Task: estimate the PBEsol+U result for ErNiAs (space group F-43m).
Answer: magnetization M 1.00 μB per atom

Task: estimate the DFT (PBEsol) result for KLa2MnO5 (space group Immm) (spins up-up-down).
Answer: magnetization M 0.16 μB per atom